Simulation summary

Task: estimate the AM05 result for KBaSb [#189].
Answer: mean atomic volume 40.1 Å^3/atom

Task: estimate the PET-OMat-S (machine-learned potential) result for LiAgBi2Se4 [#10].
Answer: mean atomic volume 25.0 Å^3/atom

Q: What does r²SCAN give for PdAu2InBi [#156]?
A: The a-axis length is 4.568 Å, the unit-cell parameter c is 13.52 Å, the mass density is 11.21 g/cm^3 and the mean nearest-neighbour (NN) spacing is 2.718 Å.

Q: What does HLE16 give for RbMgCrCl6 [P312] (on the lattice of RbMgCrBr6) (remark: doubtful)?
A: The directional harmonic mean hole mass ⟨1/mh*⟩⁻¹ is 7.260 m_0.

Task: estimate the MN12-SX result for Sb3Se4 [#166].
Answer: DOS within ~0.2 eV of EF 0.367 states/eV per atom

Task: estimate the PBEsol result for RbPbCl3 [#140].
Answer: mean atomic volume 33.2 Å^3/atom

Task: estimate the PBEsol result for CuInC4N4 [#215].
Answer: conduction-band effective mass 2.14 m_0

Q: What does HSE06 give for Ti3IrN [#221]?
A: The DOS within ~0.2 eV of EF is 0.376 states/eV per atom.

Q: What does SCAN+rVV10 give for MnFeB8 [#10]?
A: The E_f is -0.18 eV atom⁻¹.

Task: estimate the r²SCAN result for IrCoPb2 [#123].
Answer: magnetic moment 0.50 μ_B/atom

Q: What does LAK give for PbGe2SSe2 [#44] (at 6 GPa)?
A: The mean atomic volume is 23.8 Å^3/atom.

Task: estimate the PBEsol result for FeCo [R-3m] (on the lattice of FePt).
Answer: mL (most magnetic element) 0.078 Bohr magnetons

Q: What does PET-OMAD-S (machine-learned potential) give for ZrNb2MoC4 [R-3m]?
A: The C44 is 183.9 GPa, the ν_VRH is 0.271, the longitudinal sound velocity vl (polycrystalline) is 7.709 km s⁻¹, the vt (polycrystal) is 4.320 km s⁻¹ and the elastic-constant Debye temperature TD is 640.4 K.

Task: estimate the r²SCAN result for Na3NpO4 [#69].
Answer: largest local magnetic moment (spin contribution) 1.755 Bohr magnetons

Task: estimate the PBEsol result for Y2SnTe4 [#2] (C2/m configuration).
Answer: mean atomic volume 34.2 Å^3/atom

Q: What does PBEsol give for K2NiF4-type Ba2ZrO4?
A: The modulus of rigidity (Hill average) is 59.28 GPa, the Young's modulus (Voigt–Reuss–Hill average) is 152.4 GPa, the C11 is 232.1 GPa, the C12 is 57.41 GPa and the C13 is 71.07 GPa.